Computed values

Formula; Symmetry; Case; Method; Remark; Result
tetragonal barium titanate; -; neutral oxygen vacancy (next to 1 Ti), 30 atoms/cell; DFT (PBEsol); doubtful: the moment doesn't fit the electron count, so bands are partly filled on this k-mesh; "net spin magnetic moment per cell 1.186 Bohr magnetons; largest local magnetic moment (spin contribution) 0.113 Bohr magnetons"
BN; P-6m2; Ge substituting for B (site 1 of 2), 1 in 18; r2SCAN+rVV10; -; "net spin magnetic moment per cell 1 Bohr magnetons; largest local magnetic moment (spin contribution) 0.346 Bohr magnetons"
willemite-II silicon nitride; -; neutral silicon vacancy, 28 atoms/cell; DFT (PBE); -; "net spin magnetic moment per cell 4 Bohr magnetons; largest local magnetic moment (spin contribution) 0.736 Bohr magnetons"
orthorhombic lanthanum tantalate; -; neutral lanthanum vacancy, 24 atoms/cell; DFT-LDA; -; "net spin magnetic moment per cell 1 Bohr magnetons; largest local magnetic moment (spin contribution) 0.356 Bohr magnetons"
ordered Ga0.2Al0.8N; R3m, rhombohedral; oxygen-on-nitrogen substitution (site 2 of 5), 20% O-doped; r2SCAN meta-GGA; doubtful; "net spin magnetic moment per cell 0.229 Bohr magnetons; largest local magnetic moment (spin contribution) 0.022 Bohr magnetons"
vacancy-ordered double perovskite rubidium hexachlorotitanate; -; tungsten-on-titanium substitution, substitution level 1/4; WC; -; "net spin magnetic moment per cell 2 Bohr magnetons; largest local magnetic moment (spin contribution) 1.267 Bohr magnetons"
ordered ZnS0.5Se0.5; R3m, rhombohedral; neutral zinc vacancy (next to 3 S and 1 Se), 28 atoms/cell; PBE+D4; doubtful; net spin magnetic moment per cell 0.000 Bohr magnetons
HfZrGe2O8; C2, monoclinic; indium-on-germanium substitution (site 1 of 2), substitution level 1/4; DFT (PBEsol); doubtful: it relaxed to a cell whose proportions differ from the given one's by over 8%; "net spin magnetic moment per cell 1 Bohr magnetons; largest local magnetic moment (spin contribution) 0.086 Bohr magnetons"
Sr2ZnN2; I4/mmm, tetragonal; scandium-on-strontium substitution, substitution level 1/10; r2SCAN meta-GGA; -; "net spin magnetic moment per cell 0.999 Bohr magnetons; largest local magnetic moment (spin contribution) 0.114 Bohr magnetons"
Si3Ge2Sn; P3m1; neutral H interstitial, 24-atom cell; DFT (PBEsol); doubtful; "net spin magnetic moment per cell 0.209 Bohr magnetons; largest local magnetic moment (spin contribution) 0.018 Bohr magnetons"
ordered In0.5Al0.5P; P3m1, trigonal; silicon-on-aluminum substitution, substitution level 1/9; DFT-LDA; doubtful; "net spin magnetic moment per cell 0.002 Bohr magnetons; largest local magnetic moment (spin contribution) 0.000 Bohr magnetons"
ordered Sn0.5Si0.5O2; Cmmm, orthorhombic; nitrogen-on-oxygen substitution (4-fold site), substitution level 1/16; PBE+D3; -; "net spin magnetic moment per cell 1 Bohr magnetons; largest local magnetic moment (spin contribution) 0.739 Bohr magnetons"